Computed values

Formula	Symmetry	Functional	Remark	Top optical phonon [cm-1]
AcBiO2Se	Amm2	DFT (r2SCAN)	without LO-TO splitting	557
rhombohedral Y2TeF4	R-3m, #166	DFT (r2SCAN)	without LO-TO splitting	396